* Nb₈In [I4/mmm, #139]: PET-OMAD-S (machine-learned potential) volume 18 Å³/atom
* BiAs3Se6 [P21/m], (010) surface, 5.7 Å film: r²SCAN (remark: doubtful: it includes the strain energy of another functional's geometry) surface energy 0.3 J/m2
* KNaMnH₆ [F4̄3m, #216]: HSE largest spin moment on one atom 2.373 μB
* Co₄Pd₃ [Immm, #71]: GGA-PBEsol bulk modulus 216 GPa